- Nd2Tc2O7 (Fd-3m): r2SCAN maximum sphere-projected spin moment m_s without 4f moments 1.71 Bohr magnetons, energy by which the best altermagnetic configuration is favored over the best non-altermagnetic one -6.2 meV per magnetic atom
- TbMn2Ge2 (I4/mmm): r2SCAN maximum sphere-projected spin moment m_s without 4f moments 3.53 Bohr magnetons
- TmMn6Sn6 (P6/mmm): r2SCAN maximum sphere-projected spin moment m_s without 4f moments 3.62 Bohr magnetons, energy by which the best altermagnetic configuration is favored over the best non-altermagnetic one -86 meV per magnetic atom
- thulium orthoferrite (P63cm): r2SCAN+U maximum sphere-projected spin moment m_s without 4f moments 3.86 Bohr magnetons
- DyMnSi (Pnma): r2SCAN maximum sphere-projected spin moment m_s without 4f moments 3.62 Bohr magnetons, energy by which the best altermagnetic configuration is favored over the best non-altermagnetic one -36 meV per magnetic atom
- DyCoGe (Pnma): r2SCAN maximum sphere-projected spin moment m_s without 4f moments 1.32 Bohr magnetons, energy by which the best altermagnetic configuration is favored over the best non-altermagnetic one -1.2 meV per magnetic atom
- PrCoGe (P4/nmm): r2SCAN maximum sphere-projected spin moment m_s without 4f moments 1.51 Bohr magnetons
- neodymium ruthenate (Fd-3m): r2SCAN maximum sphere-projected spin moment m_s without 4f moments 1.18 Bohr magnetons, energy by which the best altermagnetic configuration is favored over the best non-altermagnetic one -0.1 meV per magnetic atom
- DyCr2Si2 (I4/mmm): r2SCAN maximum sphere-projected spin moment m_s without 4f moments 2.87 Bohr magnetons
- Ba2ErCu3O7 (Pmmm): r2SCAN maximum sphere-projected spin moment m_s without 4f moments 0.43 Bohr magnetons
- Nd3Co3Ga (Cmcm): r2SCAN maximum sphere-projected spin moment m_s without 4f moments 1.52 Bohr magnetons, energy by which the best altermagnetic configuration is favored over the best non-altermagnetic one -105 meV per magnetic atom
- quadruple perovskite SmCu3Fe4O12: r2SCAN+U maximum sphere-projected spin moment m_s without 4f moments 3.90 Bohr magnetons, energy by which the best altermagnetic configuration is favored over the best non-altermagnetic one -56 meV per magnetic atom
- huntite-type terbium ferroborate: r2SCAN+U maximum sphere-projected spin moment m_s without 4f moments 4.04 Bohr magnetons